Computed values

When NaAlO2 [Pna2_1, #33] is calculated with DFT (r2SCAN) (remark: signs depend on the cell's orientation), the second-harmonic coefficient (d32) is 0.15 pm/V.
We ran DFT (r2SCAN) on Si2(CN2)N2 [Aea2, #41] (remark: signs depend on the cell's orientation) and found that its second-harmonic coefficient (d31) is 0.55 pm/V and its second-harmonic coefficient (d33) is -0.41 pm/V.
When Cu2Al2Te3S [C2, #5] is calculated with DFT (r2SCAN) (remark: signs depend on the cell's orientation), the second-harmonic coefficient (d16) is -5.00 pm/V.
We ran DFT (r2SCAN) on Al5O3N3 [Pmm2, #25] (remark: signs depend on the cell's orientation) and found that its second-harmonic coefficient (d33) is 0.70 pm/V, its second-harmonic coefficient (d31) is -0.17 pm/V and its second-harmonic coefficient (d32) is 0.09 pm/V.
We ran DFT (r2SCAN) on Zn3ScAlO6 [R3m] (remark: signs depend on the cell's orientation) and found that its second-harmonic coefficient (d22) is 0.10 pm/V.
We ran DFT (r2SCAN) on Al2O3 [Pna21] (remark: signs depend on the cell's orientation) and found that its second-harmonic coefficient (d33) is -0.17 pm/V, its second-harmonic coefficient (d32) is 0.11 pm/V and its second-harmonic coefficient (d31) is 0.09 pm/V.
When Bi2Cu2O2SeS [P4mm, #99] is calculated with DFT (r2SCAN) (remark: signs depend on the cell's orientation), the second-harmonic coefficient (d31) is 1.27 pm/V.
We ran DFT (r2SCAN) on Al2CO [Pna2_1, #33] (remark: signs depend on the cell's orientation) and found that its second-harmonic coefficient (d31) is -1.09 pm/V and its second-harmonic coefficient (d32) is 0.08 pm/V.
When Ca2Si5N8 [Cc] is calculated with DFT (r2SCAN) (remark: signs depend on the cell's orientation), the second-harmonic coefficient (d13) is 0.27 pm/V.
When Ga3AlN4 [Cm] is calculated with DFT (r2SCAN) (remark: signs depend on the cell's orientation), the second-harmonic coefficient (d11) is 0.19 pm/V.
When AgAlSiO4 [I-4, #82] is calculated with DFT (r2SCAN) (remark: signs depend on the cell's orientation), the second-harmonic coefficient (d14) is 0.00 pm/V.
We ran DFT (r2SCAN) on Na2ZnGeO4 [Pc, #7] (remark: signs depend on the cell's orientation) and found that its second-harmonic coefficient (d13) is 0.14 pm/V.